crystal, case, method, remark, result
clean m-HfO2(001), "surface Hf atom (bonded to 5 O and H, and to C of the adsorbate; 0.8 Å below the adsorbate-free surface's top heavy atom) beside intact adsorbed GaEt3, coverage 0.95 per nm²", HSE06 ΔSCF on r²SCAN+rVV10 geometries, "its lab check passed, but had no case like this; the surface is metastable, as it has a lower form; less sure for a transition metal in a compound", Hf 4f7/2 BE shift from the substrate signal 0.08 eV
α-cristobalite SiO2(101) with 4.9 single silanols per nm², "reaction O-SnBr3* + H2O → O-SnBr2(OH)* + HBr (co-reactant's ligand exchange; following O-H* + SnBr4 → O-SnBr3* + HBr; the grafted Sn is bonded to one O of the surface), 1.63 nm² cell", RPBE//r²SCAN+rVV10, r2SCAN+rVV10 missed its lab check on barriers, "activation energy from the adsorbed state 1.05 eV; ETS relative to the separated reactants 0.72 eV; activation barrier for the reverse reaction, starting from the adsorbed products 0.21 eV; overall barrier height including desorption, max(Ej − Ei) over all states i and later states j 1.05 eV"